Simulation summary

- the reaction SiF* → F* + Si* on W(110): rev-vdW-DF2 d_TS(F-Si), breaking bond 2.13 Å, ν‡ (magnitude of the imaginary frequency, fixed slab) 180 1/cm, net charge on the adsorbate at the saddle point (Bader partitioning) -0.62 e, zero-point energy correction to the forward activation energy -0.03 eV
- alpha-Al₂O₃, Ir interstitial defect (Irᵢ), net spin 1 μB at charge +2 and 0 μB at charge +1: DD-r2SCAN (remark: such values missed their lab check) vertical emission energy for radiative electron capture at charge state +2 2.37 eV, vertical optical ionization energy, electron to the conduction band, initial charge state +1 6.46 eV, classical (Franck-Condon) emission energy for radiative hole capture at charge +1 3.69 eV, vertical absorption energy for exciting a valence band electron to the defect at charge +2 7.77 eV
- product complex of the gas-phase protolysis Mo(CH2CHCH2)Cp(CO)2 + CH3OH → Mo(CH3O)Cp(CO)2 + CH3CHCH2, singlet: PW6B95-D3(BJ)//ωB97X-D3(BJ) (remark: not checked against measurements) enthalpy change from the free reactants at 298 K 9.4 kJ/mol
- lanthanum- and fluorine-doped tetragonal HfO₂ (space group P42/nmc) with La on 3.12% of the cation sites and F on 1.56% of the anion sites, stress-free, one quasi-random Hf31LaO63F cell: r2SCAN+rVV10 (remark: not checked against measurements; the tetragonal cell is distorted, and is tetragonal only on average) Hill-averaged bulk modulus 190 GPa, G_H 60 GPa
- β-Si3N4(0001) with 6.0 NH2 and 6.0 NH per nm², reaction N-H* + HfCp(NMe2)3 → N-Hf(C5H5)(NMe2)2* + HNMe2 (first ligand exchange), 1.50 nm² cell: r2SCAN+rVV10 transition-state interatomic distance of the H–N bond made in the reaction 1.26 Å, transition-state interatomic distance of the Hf–N bond made in the reaction 2.52 Å, d(N–H) at the TS (bond cleaved) 1.34 Å, d(Hf–N) at the TS (bond cleaved) 2.26 Å, lower bound on ν‡ (imaginary mode, absolute value) 1145 1/cm
- unsupported (001) nanosheet comprising 5 cationic layers of t-HfO₂ (P42/nmc), indexed on a 3.6 × 3.6 × 5.2 Å cell, bare: r2SCAN on r2SCAN+rVV10 geometries (remark: not checked against measurements; it may have no barrier to the lower form; only metastable) specific surface energy (mean of both faces) 1.48 J/m^2, energy difference E − E_m (m: bulk monoclinic P21/c phase) 617.2 meV per cation, unsigned vacuum potential jump ΔV_vac between opposite faces 0.01 eV
- Si-site-doped SiGe (F-43m) with 7.3×10²⁰ Bi atoms per cm³ (3.12% of that sublattice), ordered alloy, periodic array of neutral dopants, at the undoped r2SCAN lattice, no spin-orbit coupling: HSE06 on r2SCAN geometries (remark: this method missed its lab check) computed bandgap shift of the undoped host with the same number of added electrons and a uniform compensating background -0.026 eV, optical effective mass m*_opt of the dopant-free host with as many extra electrons and a uniform neutralizing background 0.358 m0, unscreened ħω_p (undoped host, same electron count, jellium background) 1.68 eV
- C in place of Si at the B20 CoSi(001) ∥ O-terminated α-quartz SiO₂(0001) coincidence interface, one solute atom per 1.54 nm², matched at 8:7 surface cells, rotated by 0°, SiO2 strained by 2.9% and 1.8%: r²SCAN (remark: not checked against measurements; an idealized interface, with no sites tried inside the SiO2; the partner has distorted; the host has moments that may be an artifact; the interface was relaxed in a higher electronic state; the solute relaxes over 1 Å off that site) minimum segregation energy over all sites, relative to a substitutional site in bulk CoSi (negative if bound) -2.04 eV
- C2H5SH adsorbed on the clean RuO₂(110) surface, coverage 0.85 per nm², intact: r2SCAN+rVV10 (remark: this method missed its lab check; the slab's magnetism is unchecked; the slab's magnetism is probably much exaggerated; at best metastable, as a reacted form is lower in r2SCAN+rVV10) adsorption energy E_ads (negative = exothermic) -1.95 eV
- Al [Fm3̄m], cleavage fracture along a (111) sheet of H_i defects, 3.63 H per nm² or 1 per 4 primitive cells of the plane, neutral cell, cut between atomic planes 2.30 Å apart: r²SCAN rigid decohesion energy at an opening of 0.25 Å 0.142 J/m^2, rigid decohesion energy at an opening of 0.45 Å 0.356 J/m^2, rigid decohesion energy at an opening of 0.65 Å 0.571 J/m^2, rigid decohesion energy at an opening of 0.9 Å 0.798 J/m^2, rigid decohesion energy at an opening of 1.4 Å 1.120 J/m^2, rigid decohesion energy at an opening of 2.2 Å 1.387 J/m^2
- Ir(acac)(CO)2 adsorbed on Si-terminated IrSi(011) (axes b < a < c) precovered with 6.4 Cl per nm², 1.57 nm² cell, acac: acetylacetonate: r2SCAN+rVV10//rev-vdW-DF2 (remark: the same calculation in rev-vdW-DF2 missed its lab check on clean surfaces; the surface itself rearranges; the layer rearranges into a higher form than its reference, and a lower one may exist) E_ads (negative if bound) -1.65 eV, ΔE_ads relative to the clean surface (positive = weaker adsorption) 1.69 eV
- alpha-Ga₂O₃, Ga-site Ge (Ge_Ga), charge +1, no free-carrier scattering, averaged over directions: PBEsol (partly with r2SCAN force constants) + T-matrix and Boltzmann transport (remark: the same calculation in r2SCAN missed its lab check on dopants that give free carriers; the defect's scattering is probably a little low) κ_L at 300 K with 1 × 10¹⁷ defects/cm³ 15.3 W/m·K, k_L (300 K, defect conc. 1e18 cm⁻³) 15.2 W/m·K, 300 K lattice thermal conductivity at a defect density of 1E19 cm-3 15.2 W/m·K, lattice contribution to the thermal conductivity at 300 K with 1 × 10²⁰ defects per cm³ 15.0 W/m·K, phonon heat conductivity for 1 × 10²¹ defects per cubic centimeter at 300 K 13.5 W/m·K
- Ta(CH2)(CH3)2Cl2 adsorbed on Al-terminated Al3Ta(110): r2SCAN+rVV10//rev-vdW-DF2 (remark: the same calculation in rev-vdW-DF2 missed its lab check) ΔE_form (ref. Ta(s), CH₄(g), HCl(g), H₂(g)) -0.60 eV
- initially bare Si(100), with buckled dimers (p(2×2)), after adsorbing 1.7 HF per nm², reaction HF(g) → HF(surface, split or whole), 1.18 nm² cell: rev-vdW-DF2//r2SCAN+rVV10 (remark: r2SCAN+rVV10 missed its lab check on metals) integral reaction energy at this coverage, averaged from zero coverage -2.84 eV, interval-averaged reaction energy (coverage from 0.8/nm² to the current coverage) -2.86 eV
- breakdown of surface-bound CH₃ to adsorbed CH₂ and one H adatom on iridium (111) precovered with 7.8 × 10¹⁴ CH₃/cm², 1.03 nm² cell: harmonic transition-state theory on r2SCAN+rVV10//rev-vdW-DF2 (remark: the same calculation in rev-vdW-DF2 missed its lab check on clean surfaces' barriers) 200 °C forward rate constant, log10(k/s⁻¹) 11.8, 300 °C forward rate constant, log10(k/s⁻¹) 12.1, 400 °C forward rate constant, log10(k/s⁻¹) 12.3
- Al₂O₃ on SiO₂/Si(001), O atom (bonded to 2 Si at 1.61 to 1.65 Å with an angle of 138°; 3.4 Å from the defect's centre; 0.8 Å into the amorphous SiO2 from the Si/SiO2 interface at the channel's lower face) at a Si dangling bond (backed by three Si) (charge 0; spin moment 1 μB; 0.7 Å into the Si from the Si/SiO2 interface at the channel's lower face) in a stack: HSE06 ΔSCF (remark: atoms' shifts narrowly missed their lab check; one small model of the interface; the mean of any spin-split line) O 1s core-level shift relative to the mean binding energy inside the defect-free amorphous SiO₂ on the channel's upper face -1.07 eV
- α-cristobalite SiO2(101) with 4.9 single silanols per nm², etch step (*NH)(*O)2SiF + HF(g) + H2O(g) → (*NH)(*O)SiF2 + *OH + H2O(g) (HF breaking the Si-O back bond, with H2O as the proton's relay; NH in place of one of the site's O neighbours), 1.63 nm² cell: HSE06-D3(BJ)//r2SCAN+rVV10 (remark: not checked against measurements; a better way to the gas may need less) energy required to desorb the volatile reaction product 0.69 eV
- non-crystalline In–Ga–Zn oxide with [In]:[Ga]:[Zn] = 1:1:2, O atom (neighbours Zn at 1.98 Å (which has 5 O), Zn at 2.03 Å (3 O), Ga at 2.05 Å (5 O), In at 2.09 Å (4 O); 2.38 Å from the defect) at an O vacancy holding one H (charge 0; as H on metal; the missing O was bonded to 1 In and 2 Zn; nearest metals In at 1.6 Å, Zn at 2.2 Å, Zn at 2.4 Å, Zn at 3.1 Å and Ga at 3.4 Å): r²SCAN (remark: not checked against measurements; a learned potential made the glass; it may ionize in a larger cell; this form is never the stable one in HSE06) isotropic hyperfine interaction constant of the ¹⁷O nucleus -46.1 MHz, principal ¹⁷O hyperfine coupling constant of smallest magnitude -30.4 MHz, intermediate-magnitude principal value of the ¹⁷O hyperfine tensor -30.6 MHz, largest-magnitude ¹⁷O A-tensor principal component -77.3 MHz
- cubic Y₂O₃, O self-interstitial (Oᵢ), charge +2, atom: Y with 7 O at 2.15 to 2.72 Å, 2.5 Å from the defect: PBEsol ΔSCF on r2SCAN geometries (remark: such values missed their lab check, which had only other elements) Y 3d XPS chemical shift vs. the equivalent site in the defect-free crystal 0.74 eV, Y 3d core-level binding energy shift relative to the average over Y sites in the perfect crystal 0.82 eV
- amorphous InGaZnO4, O atom (bonded to 1 In, 1 Ga and 2 Zn; 2.98 Å from the defect) at an O vacancy holding one H (charge -1; as H on metal; the missing O was bonded to 1 In and 2 Zn; nearest metals Zn at 1.9 Å, In at 2.2 Å, Zn at 2.4 Å, Ga at 3.0 Å and Zn at 3.5 Å): LAK on r2SCAN geometries (remark: such values missed their lab check; a learned potential made the glass; metals trap two of the electrons, and in HSE06 such forms are almost never as stable as charge +1) ¹⁷O C_Q 3.18 MHz
- hydrogenated amorphous SiC with 42 atomic percent hydrogen (simulated as Si₄₀C₄₄H₆₀), reaction Si-Si + H2 → Si-H + H-Si of one molecule with one Si-Si bond, at one 2.28 Å bond picked as typical, with the attacked Si bonded to 2 C and 2 Si, and the leaving Si to 3 C and 1 Si at angles of 103°, 112° and 117° to the bond: PBE0-D3(BJ) on r2SCAN+rVV10 geometries (remark: barely checked against measurements; the glass is a bond-switching model; other bonds change too; probably about 0.2 eV too low, to judge by coupled cluster on molecules; leaves out any barrier to the bond's final parting) transition-state energy relative to the gas-phase molecule and pristine glass 2.59 eV, transition-state energy above the molecule's lowest state beside the bond 2.58 eV
- O out-diffusion at the Pt(111) surface, 2.1 O atoms/nm², from its most stable site up to 2.15 Å deep to that on the surface: r2SCAN+rVV10 + harmonic transition-state theory on rescaled rev-vdW-DF2 geometries and vibrations log10 of the rate coefficient in 1/s at 200 °C 4.1, log10 of the rate coefficient in 1/s at 300 °C 5.7, log10 of the rate coefficient in 1/s at 400 °C 6.8
- wurtzite ZnO doped with 50% Mg on the cation sites, (0001) film at +3% biaxial strain, one quasi-random Zn24Mg24O48 cell: r2SCAN+rVV10 (remark: not checked against measurements) electromechanical coupling coefficient k_t² 50.3 %
- HCN adsorbed on the clean Cu(111) surface, coverage 1.14 per nm², intact: r2SCAN+rVV10 (remark: this method missed its lab check) adsorption energy E_ads (negative = exothermic) -0.66 eV
- Mo native oxide, modeled as a-MoO₃ with 4.1 OH/nm², reaction Mo(CO)6 → Mo(CO)5* + CO, 1.46 nm² cell, gas at 10 Pa: transition-state theory on HSE06-D3(BJ)//r2SCAN+rVV10 (remark: r2SCAN+rVV10 missed its lab check on sticking probabilities; from a constrained structure, not a true saddle; one patch of a glass that a learned potential made; with estimated vibrations) common logarithm of the net per-site reaction rate in s⁻¹ at 150 °C, competition from other reactions ignored -11.1, common logarithm of the net per-site reaction rate in s⁻¹ at 250 °C, competition from other reactions ignored -9.1, common logarithm of the net per-site reaction rate in s⁻¹ at 350 °C, competition from other reactions ignored -7.6, common logarithm of the net per-site reaction rate in s⁻¹ at 450 °C, competition from other reactions ignored -6.6
- gamma-TiAl, (001) top surface, current in that plane and perpendicular to [100], single crystal with fully diffuse surfaces: r2SCAN + a Boltzmann size-effect model (remark: not checked against measurements; its bulk resistivity comes from a calculation that missed its lab check) square-wire resistivity at 295 K and 5 nm linewidth 27.0 micro-ohm cm, square-wire resistivity at 295 K and 10 nm linewidth 20.6 micro-ohm cm, square-wire resistivity at 295 K and 20 nm linewidth 17.3 micro-ohm cm
- single N-for-O substitution in an amorphous oxide with cation composition In:Ga:Zn = 5:1:3, charge 0, with N bonded to Zn at 2.03 Å, In at 2.13 Å, In at 2.17 Å, In at 2.44 Å: r²SCAN (remark: a learned potential made the glass) Bader charge on that N atom -1.21 e
- aqueous-phase Si-N cleavage by HF + AcOH in Si(NHSiH₃)₂F-NHSiH₃ (SiN cluster model), 3 further explicit waters, etchant at 1 mol/L, its parts already together, an alternative to the lowest path found, associative path: ωB97M-V/C-PCM//B3LYP-D4 (remark: this method missed its lab check; ωB97M-V's Si-N barriers are far below those from measured etch rates) activation free energy at 25 °C (largest rise from the reactants or any earlier minimum) 54.3 kJ/mol
- OsSi [Pm3̄m], randomly distributed Si_Os substitutional defects, 6.1 per 100 lattice sites, or 12% of the Os sites: GGA-PBEsol (remark: many defects may have changed form on relaxing) minimum Os–Os nearest-neighbor distance 2.84 Å, smallest separation between any osmium atom and its nearest silicon neighbour 2.32 Å, minimum Si–Si nearest-neighbor distance 2.21 Å
- ThCr2Si2-type YIr₂Si₂, r2SCAN structure: HSE ρλ along the a axis at constant λ 22.4 ×10⁻¹⁶ Ω m², (ρ₀λ)_c, constant mean free path 12.8 ×10⁻¹⁶ Ω m², resistivity scaling figure of merit ρλ (constant-λ approximation, from orientation-averaged σ) 17.9 ×10⁻¹⁶ Ω m²
- zinc-blende ZnS(110), with one H2S for each top Zn, a third of them split into SH and H, N atom (in C6H18HfN3; bonded to 2 C and Hf; one of 3 alike) of the adsorbed product of the step S-H* + Hf(NMe2)4 → S-Hf(NMe2)3* + HNMe2, coverage 0.82 per nm²: PBEsol ΔSCF on r2SCAN+rVV10 geometries (remark: its lab check passed, but had no case like this; the surface is metastable, as it has a lower form; the product may have lower forms) N 1s XPS binding energy referred to the vacuum level of the surface before adsorption and calibrated to a single measured peak 402.45 eV
- Ga [Cmcm]: HSE (remark: not checked against measurements; the lattice has imaginary phonons at 295 K in one or more functionals) Sharvin conductance per unit area through the (111) plane 1.09 ×10¹⁵ S/m², ballistic conductance per area, mean over all planes 1.06 ×10¹⁵ S/m²